Calculations on a surface Ti atom (bonded to 8 Si, and to Cl of the adsorbate; 0.1 Å above the adsorbate-free surface's top heavy atom; one of 4 alike) beside reacted GeCl4 (split into Ge (on Si) and 4 × Cl (on Ti)) on clean C54-TiSi2(001) (at a coverage of 0.64/nm²) with r2SCAN on r2SCAN+rVV10 geometries (remark: the thin slab distorts; the surface is metastable, as it has a lower form; other products may be lower) yield a Bader charge on Ti in the ground state of 1.39 e, a Bader charge on core-ionised Ti, counting the hole's positive charge of 0.99 e and a spread of the Ti 2p3/2 initial-state shifts across like atoms (highest minus lowest) of 0.10 eV.